First-principles data

O-vacancy defect near the interface between Al2O3 and Al0.25Ga0.75N(0001), 2.7 Å into the amorphous Al2O3 from interface 1, the Ga face, (0001), of Al0.25Ga0.75N against Al2O3, at a site bonded to 4 Al
functional: TASK
remark: one site in one model; one charge is only metastable; not converged with the cell's size; a lower structure may be missing; the same calculation in HSE06 missed its lab check
defect transition level (+2/+1) above EV of Al0.25Ga0.75N: 3.97 eV

N dangling bond (backed by two Si) near the interface of Si3N4 on the polar faces of Al0.25Ga0.75N, 3.4 Å into the amorphous Si3N4 from interface 2, the N face, (000-1), of Al0.25Ga0.75N against Si3N4
functional: DFT-HSE06
remark: one site in one model; this method missed its lab check
defect transition level (0/-1) above EV of Al0.25Ga0.75N: 1.96 eV
depth of the (0/-1) level below the Al0.25Ga0.75N conduction band minimum: 1.76 eV
(0/-1) charge transition level above the a-Si3N4 VBM: 1.33 eV
E_CBM(a-Si3N4) − ε(0/-1): 3.11 eV